Calculated properties

Task: estimate the rev-vdW-DF2//r2SCAN+rVV10 result for the reaction Fe(NH3)* + 2 Cl* → Fe vacancy + FeCl2(NH3)(g) at a top Fe atom (originally bonded to 5 Cl) on FeCl2(10-14) (1.50 nm² cell) (remark: not checked against measurements; includes a rearrangement of the surface; its electronic state is in doubt; the vacancy's form may be peculiar to r2SCAN+rVV10).
Answer: energy required for desorption of the etch product 1.29 eV

Task: estimate the RPBE result for adsorbed Zn cluster of size n = 6 on Rh(111) (no reaction with the surface) (remark: the same calculation in r2SCAN+rVV10 missed its lab check; a larger cell may hold a lower, longer shape).
Answer: E(heaped or upright) − E(flat-lying) 0.73 eV

Q: What does hybrid DFT (HSE06) give for the Au interstitial in alpha-AlF3 in R-3c (remark: a lower state may be missing; spin-orbit coupling matters here, and is left out; less sure for a partly filled d or f shell; the host's gap may be too narrow; this method missed its lab check)?
A: The ε(2+/+) − E_v is 1.94 eV, the E_c − ε(2+/+) is 8.61 eV, the ε(+/−) − E_v is 7.28 eV and the E_c − ε(+/−) is 3.27 eV.

Task: estimate the result of a collision-limit estimate on r2SCAN-D4//PBE0-D3(BJ) for the gas-phase reaction AlMeCl2(NH3) → AlMeCl2 + NH3 (remark: not checked against measurements).
Answer: upper-bound log10 k(p→∞) at 200 °C, with k in s⁻¹ 2.8, upper-bound log10 k(p→∞) at 300 °C, with k in s⁻¹ 5.4 and upper-bound log10 k(p→∞) at 400 °C, with k in s⁻¹ 7.1

Q: What does DFT-PBEsol give for the band of the umbrella of CH3 bonded to C (2 modes per cell) at the reacting site after the step O-H* + Hf(MeCp)2Me(OMe) → O-Hf(MeCp)2Me* + MeOH on (101) surface of α-cristobalite SiO2 with 4.9 Q³ silanols/nm² (1.6 nm² supercell) (remark: not checked against measurements; the product may have lower forms; rough, from few k-points)?
A: The infrared intensity per cell, sum of the two in-plane polarizations is 7.3 km/mol.

Task: estimate the LAK on r2SCAN geometries result for an O atom (bonded to 1 Ga and 3 Zn; 3.08 Å from the defect) at an O vacancy (charge 0; the missing O was bonded to 4 Zn; nearest metals Zn at 1.5 Å, Zn at 1.8 Å, Zn at 1.9 Å, Zn at 2.5 Å and Zn at 3.3 Å) in amorphous Ga-Zn-O with Ga:Zn = 1:5 (remark: such values missed their lab check; a learned potential made the glass).
Answer: ¹⁷O QCC (C_Q) -2.88 MHz

Q: What does RPBE//r2SCAN+rVV10 give for the etch step F2(g) → F (on the site's own Si and its neighbour Si) + F (on the site's own Si), with the surface's Si-Si parted (the first reaction of F2 near the Si-Si back bond of (*Si)(*SiF)SiF2; once the site has reacted with 1 F2) on Si(110), with one F on each top Si atom (1.25 nm² cell) (remark: not checked against measurements)?
A: The adsorption energy ΔE_ads of the unreacted species (more negative = more strongly bound) is 0.09 eV and the energy of reaction (infinitely separated reactants to product) is -5.76 eV.

Q: What does rev-vdW-DF2 give for SiFCH3* dissociation into CH3* and SiF* on the Si/Ti-terminated Ti5Si3(0001) surface (remark: the program warned about an electronic state)?
A: The C–Si distance in the transition state, breaking bond is 3.60 Å, the abs(ν_imag) at the TS, rigid slab is 55 cm^-1, the net atomic Bader charges summed over the adsorbate in the transition state is -1.12 e and the zero-point vibrational energy correction to the forward reaction barrier is -0.09 eV.

Q: What does DFT (r2SCAN) give for a Ga vacancy with added H near the interface of pseudomorphic Al0.25Ga0.75N on GaN(0001) (4.2 Å into the Al0.25Ga0.75N from interface 1, the Ga face, (0001), of GaN against Al0.25Ga0.75N) (remark: one site in one model; a broken-symmetry spin state; not checked against measurements)?
A: The energy released on binding a free H atom, with the defect in charge state +1 both before and after is 4.75 eV.

Q: What does DFT (r2SCAN) give for W interface diffusion at the Ru(0001) ∥ TiN(111) CSL interface (N termination) (surface cell ratio 16:13, misorientation 13.9°, ε1 = 0.3% and ε2 = 0.3% in TiN) (remark: this method missed its lab check; an idealized interface)?
A: The E_m of the W–vacancy complex on Ru sites, ∥ [2-1-10] is 2.70 eV and the E_m of the W–vacancy complex on Ru sites, ∥ [01-10] is 2.70 eV.

Task: estimate the DFT (r2SCAN) result for defect complex V_O + 2 F near the heterointerface of an amorphous ZrO2 film on amorphous Al2O3 (depth in a-Al2O3 = 0.1 Å, relative to interface 1) (remark: one site in one model; shallow levels aren't counted; includes a wider rearrangement of the stack).
Answer: lowest-formation-energy charge state with the Fermi level at the valence band edge of amorphous ZrO2 3 e

Task: estimate the r2SCAN+rVV10//rev-vdW-DF2 result for adsorbed CH3CH2I on Ru(0001) with preadsorbed CH2CHCHCH2 at 2.0 per nm² (1.02 nm² surface supercell) (remark: the same calculation in rev-vdW-DF2 missed its lab check on clean surfaces).
Answer: adsorption energy (negative values indicate binding) -1.34 eV and ΔE_ads relative to the clean surface (positive = weaker adsorption) 0.31 eV

Q: What does RPBE on rescaled r2SCAN geometries give for O diffusing interstitially in Ti3SiC2 in P6_3/mmc (at the energy minimum O displaces one C atom and sits on its lattice site) (remark: not checked against measurements; the lowest interstitial has a host atom off its site, which may take a high barrier to reach; reaching this path from the most stable site may cost more)?
A: The 3D migration energy barrier E_m without zero-point correction is 4.96 eV and the migration energy E_m for three-dimensional diffusion including r2SCAN ZPE is 4.97 eV.

Task: estimate the rev-vdW-DF2//r2SCAN+rVV10 result for the reaction Hf* + 4 F* + 3 Ga(NMe2)3(g) → Hf vacancy + HfF(NMe2)3(g) + 3 GaF(NMe2)2(g) at a top Hf atom (originally bonded to 6 F) on amorphous form of HfF4 (surface unit cell of 1.39 nm²) (remark: r2SCAN+rVV10 missed its lab check on which materials etch; one site of one small amorphous model).
Answer: overall reaction energy per removed atom 3.45 eV

Q: What does r2SCAN-D4//ωB97X-D3(BJ) give for the gas-phase ligand exchange Rh(acac)(cod) + AlH(CH3)2 → RhH(cod) + Al(acac)(CH3)2 (acac: acetylacetonate, cod: 1,5-cyclooctadiene) (remark: not checked against measurements)?
A: The ΔH_rxn at 298 K is -76.0 kJ/mol.

Task: estimate the DD-RSH-CAM result for interstitial Cl in ZrSiO4 in I41/amd (remark: a lower state may be missing; a charge may not be stable; a further charge may be stable; the carriers may be the host's own; this method missed its lab check).
Answer: lowest stable defect charge state -3 e

Task: estimate the harmonic transition-state theory on RPBE//rev-vdW-DF2 result for SiH3Cl(ad) → SiH2Cl(ad) + H(ad) on NiSi(111) (Ni/Si-terminated) with dmap precoverage 1.9 nm⁻² (1.54 nm² cell, dmap: 1-dimethylamino-2-propoxide) (remark: the layer has a lower arrangement that the search missed; the reactant is unbound in this method, so this means little).
Answer: decadic logarithm of the forward rate coefficient in s⁻¹ at 200 °C 11.2, decadic logarithm of the forward rate coefficient in s⁻¹ at 300 °C 11.4 and decadic logarithm of the forward rate coefficient in s⁻¹ at 400 °C 11.6

Task: estimate the PBEsol on HSE06 geometries result for a defect pair of Ga on the Al site and Li on the Al site in wurtzite AlN in P6_3mc (charge -1, spin 1/2, about Cs symmetry, nucleus: N with 3 Al at 1.82 to 1.85 Å and 1 Li at 1.95 Å, 3.31 Å from the atom with the most spin, mean of 2 alike).
Answer: ¹⁴N Fermi contact hyperfine constant 2.83 MHz, ¹⁴N anisotropic hyperfine constant b (A∥ = a + 2b) 3.35 MHz and site spin magnetisation (Voronoi-cell integration) 0.069 electrons

Q: What does r2SCAN+rVV10 with HSE06 band edges give for Pd on the Mo site in 2H-MoSe2 (chemical potentials referenced to the elemental phases) (remark: not checked against measurements)?
A: The formation energy ΔE_f with the Fermi level at the center of the bandgap is 4.04 eV and the stable charge state q at midgap E_F is -1 e.

Task: estimate the hybrid DFT (HSE06) result for C on B's site next to C on N's site in h-BN in P63/mmc (at the measured lattice, charge -1, spin 1/2, about C2v symmetry, nucleus: B with 3 N at 1.44 to 1.45 Å, 2.49 Å from the atom with the most spin, mean of 2 alike) (remark: in a test radical the isotropic part was over 25% off the all-electron value).
Answer: principal ¹¹B hyperfine coupling constant of smallest magnitude 0.21 MHz, intermediate-magnitude principal value of the ¹¹B hyperfine tensor 1.69 MHz, ¹¹B hyperfine tensor eigenvalue of largest magnitude 7.86 MHz and part of the ¹¹B hyperfine constant a_iso due to core-electron spin polarization -3.99 MHz

Q: What does DFT (r2SCAN) give for a defect pair of Ta on the Mo site and the H interstitial in molybdenite (MoS2) in P6_3/mmc (2H polytype, at the measured lattice, charge 0, C2v symmetry, atom: the defect's H, with 2 Mo and 1 Ta as neighbours)?
A: The largest wavenumber from the one-atom partial Hessian (rest of the lattice frozen) is 1559 cm^-1, the second-highest vibrational wavenumber from the single-atom partial Hessian (all other atoms frozen) is 1527 cm^-1 and the lowest vibrational wavenumber from the single-atom partial Hessian (all other atoms frozen) is 706 cm^-1.

Task: estimate the ωB97M-V/C-PCM//B3LYP-D4 result for the reaction Si(OH)3-OTi(OH)3 + HF + H3O⁺ (aqueous Si–O cleavage, Ti silicate cluster model) (3 extra explicit H2O, [preassociated etchant] = 1 M, associative mechanism) (remark: this method missed its lab check; includes the metal's uptake of water; the metal may hold too few waters; forms with a further bridge, which can be much lower, were left out).
Answer: reactant-complex free energy at 25 °C, referenced to the free reactants -29.1 kJ/mol, free energy of TS1 (Si–F formation with H transfer) relative to the isolated reactants at 25 °C -3.5 kJ/mol, Gibbs energy of the addition intermediate at 25 °C measured from the isolated reactants -42.7 kJ/mol, G(TS2) − G(separated reactants) for the Si–O bond-breaking step at 25 °C -16.8 kJ/mol and relative Gibbs energy of the post-reaction complex (25 °C, separated reactants as zero) -32.6 kJ/mol

Q: What does TASK give for As on In's site near the interface of HfO2 on In-terminated InAs(001) (0.1 Å into the amorphous HfO2 from interface 2, the lower cation-terminated (001) face of InAs against HfO2, at a site bonded to 2 As + 3 O) (remark: one site in one model; shallow levels aren't counted; includes a wider rearrangement of the stack)?
A: The q (E_VBM ≤ E_F ≤ E_CBM, InAs) is 0.00 e.

Task: estimate the result of a mean-field microkinetic model on r2SCAN+rVV10//rev-vdW-DF2 (worse than guessing on published processes) for thermal ALD of HfSi on Si-terminated HfSi(210) (axes b < c < a) from Hf(CH3)2Cp2, then SiCl4, then H2 (doses: 10 Pa for 2 s then 100 Pa for 10 s then 100 Pa for 10 s, with 5 s purges) (remark: this model missed its lab check; the model has no sink for the precursor's carbon, so any that stays limits growth; some by-products' volatility is assumed; no growth of HfSi, with solid SiC favoured; that may be false, as this functional puts deposition too far uphill; not yet steady).
Answer: net per-cycle Hf growth at 400 °C 0.00 atoms/nm² and net per-cycle Si growth at 400 °C 0.012 atoms/nm²